gas-phase reaction WF5I → WF5 + I / a collision-limit estimate on ωB97M(2)//PBE0-D3(BJ) (remark: not checked against measurements) / upper bound on log10(k∞/s⁻¹) at 200 °C -1.3 / upper bound on log10(k∞/s⁻¹) at 300 °C 1.9 / upper bound on log10(k∞/s⁻¹) at 400 °C 4.2